Simulation summary

- ordered Zr3Se0.5S1.5 [Amm2, No. 38]: DFT-LDA (remark: doubtful: it includes the strain energy of another functional's geometry) ΔH_mix relative to Zr3Se2 (I4/mmm) and Zr3S2 (I4/mmm) 14.39 meV per atom